Simulation summary

compound	system	method	remark	result
the gas-phase reaction Ta(NtBu)(NMe2)3 + H2 → Ta(NtBu)H(NMe2)2 + HNMe2	-	ωB97M-V//PBE0-D3(BJ)	not checked against measurements	reaction enthalpy at 298 K 79.7 kJ/mol; Gibbs free energy of reaction at 298 K and 1 bar 58 kJ/mol; Gibbs free energy of reaction at 500 K and 1 bar 43 kJ/mol; Gibbs free energy of reaction at 700 K and 1 bar 29 kJ/mol
gas-phase reaction HfCp(NMe2)3 + HF → HfCpF(NMe2)2 + HNMe2	-	CCSD(T)//PBE0-D3(BJ)	not checked against measurements	reaction enthalpy at 298 K -112.1 kJ/mol
gas-phase reaction Al(NEtMe)3 → AlH(NEtMe)2 + MeN=CHMe	-	ωB97M-V//PBE0-D3(BJ)	not checked against measurements	reaction enthalpy at 298 K 144.3 kJ/mol; Gibbs free energy of reaction at 298 K and 1 bar 91 kJ/mol; Gibbs free energy of reaction at 500 K and 1 bar 53 kJ/mol; Gibbs free energy of reaction at 700 K and 1 bar 15 kJ/mol
gas-phase reaction TeH(vinyl) → Te + C2H4	-	ωB97M(2)//PBE0-D3(BJ)	not checked against measurements; spin-orbit coupling is treated only roughly	reaction enthalpy at 298 K 73.1 kJ/mol
gas-phase reaction C2H2 → CHC + H	-	optB88-vdW//PBE0-D3(BJ)	-	reaction enthalpy at 298 K 557.5 kJ/mol
gas-phase reaction LaEt3 → LaHEt2 + C2H4	-	ωB97M(2)//PBE0-D3(BJ)	not checked against measurements	reaction enthalpy at 298 K 120.8 kJ/mol
gas-phase abstraction Ir(acac)(cod) + OH → Ir(cyclo[CH2CH2CHCHCH2CHCHCH])(acac) + H2O	acac: acetylacetonate, cod: 1,5-cyclooctadiene	PW6B95-D3(BJ)//ωB97X-D3(BJ)	the same calculation in ωB97M-V missed its lab check on transition metals' reaction enthalpies	enthalpy of reaction at 298 K -113.4 kJ/mol
the gas-phase reaction CH3CH2SH + Si(OCH3)(OSiH3)3 → Si(OH)(OSiH3)3 + CH3CH2SCH3	second reactant: a molecular model of a methoxy group; surface modeled: silica	ωB97M-V//ωB97X-D3(BJ)	not checked against measurements	enthalpy of reaction at 298 K -43.6 kJ/mol; Δ_rG(100 °C, 1 bar) -43.9 kJ/mol; Δ_rG(200 °C, 1 bar) -44.5 kJ/mol; Δ_rG(300 °C, 1 bar) -45.3 kJ/mol; Δ_rG(400 °C, 1 bar) -46.2 kJ/mol
gas-phase reaction Hf(NHtBu)(OMe)3 → Hf(NH2)(OMe)3 + Me2C=CH2	-	r2SCAN-D4//PBE0-D3(BJ)	not checked against measurements	reaction enthalpy at 298 K 68.2 kJ/mol
the gas-phase reaction Al(CH3CH2CH2CH2)(CH3)2 → Al(C2H5)(CH3)2 + C2H4	-	r2SCAN-D4//PBE0-D3(BJ)	not checked against measurements	reaction enthalpy at 298 K 109.5 kJ/mol
gas-phase reaction Ni(CH2CHCH2)Cp → Ni + cyclo[CH(CH2CHCH2)CHCHCHCH]	-	ωB97M(2)//PBE0-D3(BJ)	not checked against measurements; far from the other functionals; a ground state's spin is unsure	reaction enthalpy at 298 K 507.0 kJ/mol
gas-phase reaction Sc(Me-amd)3 → Sc(CH3NC(CH3)NCH2)(Me-amd) + HMe-amd	HMe-amd: N,N'-dimethylacetamidine, Me-amd: N,N'-dimethylacetamidinate	r2SCAN+rVV10//PBE0-D3(BJ)	not checked against measurements	reaction enthalpy at 298 K 285.4 kJ/mol